Simulation summary

SrCaNb2O6 (100) [No. 121], thickness t = 5.6 Å by HSE12s => WF 2.8 eV
Ca2Pt3CuAl4 [No. 115], neutral Ca-on-Pt antisite (Ca_Pt) (5-fold site), 30-atom cell, μi = μi(pure element) by rev-vdW-DF2 (remark: doubtful: it includes the strain energy of another functional's geometry) => formation energy E_f 4.2 eV
MnCu2Ga [Fm-3m] by BEEF-vdW => magnetization M 0.9 μB/atom
TiBr2 (titanium dibromide) [No. 12], 2D form, layer count 2 by DFT-LDA => theoretical bandgap 0.2 eV
La2Cu2GeSn [No. 187], As substituting for Ge (As_Ge), 1 of 4 replaced by r²SCAN+SOC => density of states within about 0.4 eV of the Fermi energy 0.557 states/eV per atom
Ti2TaCo [No. 123] by GGA-PBEsol => density of states within about 0.4 eV of the Fermi energy 0.982 states/eV per atom
layered perovskite potassium tetrafluoronickelate (001), thickness t = 19.4 Å by GGA-PBEsol (remark: not the ground state) => EA 3.2 eV
Y2ScWHf3N8 [No. 12] by r2SCAN meta-GGA => ρ 9.173 g/cm3, mean NN distance 2.192 Å, lattice parameter a 11.02 Å, b 6.422 Å, unit-cell parameter c 6.520 Å, ∠(a, c) of the conventional cell 124.2 °
trirutile zinc tantalate by MACE-MPA-0+D3(BJ) (machine-learned potential) => bulk modulus B 190 GPa
MgCd2S2Se (100) [No. 44], thickness t = 6.2 Å by DFT-LDA => ionization potential (IP) 6.1 eV
MgBeSe2 (010) [No. 8], thickness t = 9.6 Å by r2SCAN meta-GGA => surface energy 0.5 J/m²
Hf3S5Te [No. 157] by mBEEF => electron band mass 0.60 m₀
Sc2Pd2Ga [No. 71] by SOGGA => density of states within about 0.4 eV of the Fermi energy 0.706 states/eV per atom
GaAl2AsSb2 (010) [No. 8], thickness t = 4.2 Å by r2SCAN meta-GGA => EA 3.6 eV
Mg2Zn5S7 [No. 160], Cd substituting for Zn (Cd_Zn) (site 5 of 5), 1 of 15 replaced by HSE06 hybrid DFT => theoretical largest gap near EF 3.384 eV, theoretical E_gap (HOMO-LUMO) 3.384 eV
CsK2RhO2 [No. 139] by GGA-PBEsol => maximum spin magnetic moment on a single atom 1.086 μB
TlCoF6 [No. 148], Ir substituting for Co (Ir_Co), 1 of 4 replaced by r2SCAN meta-GGA => net spin magnetization integrated over the cell 12 μB, maximum spin magnetic moment on a single atom 3.072 μB
ordered TiIn0.8Al0.2 [No. 123] by DFT-LDA => density of states within about 0.2 eV of the Fermi energy 0.898 states/eV per atom
Zn7S3Se4 [No. 160], Bi substituting for Se (Bi_Se) (site 2 of 4), 1 of 12 replaced by r2SCAN meta-GGA => lattice parameter a 3.932 Å, unit-cell parameter c 68.04 Å, mean dopant-site bond length (CN = 4) 2.614 Å, relative change in volume per atom 1.584 %
Ta5Sn (010) [No. 65], thickness t = 6.8 Å by r2SCAN meta-GGA => surface energy 3.2 J/m²
PtPdNi2 (11-20) [No. 166], thickness t = 6.7 Å by r2SCAN meta-GGA => density of states within about 0.2 eV of the Fermi energy 0.697 states/eV per atom, spin polarization P close to the Fermi level -50.96 %, maximum spin magnetic moment on a single atom 1.172 μB
MgRhCuSn (110) [No. 216], thickness t = 4.4 Å by HSE06 hybrid DFT (remark: doubtful) => density of states within about 0.2 eV of the Fermi energy 0.505 states/eV per atom
MoRh8 [No. 139] by HSE06 hybrid DFT (remark: doubtful: it includes the strain energy of another functional's geometry) => formation energy -0.2 eV per atom
La3Ir7Rh2 [No. 166] by MACE-MPA-0 (machine-learned potential) => cell volume per atom 19 A^3/atom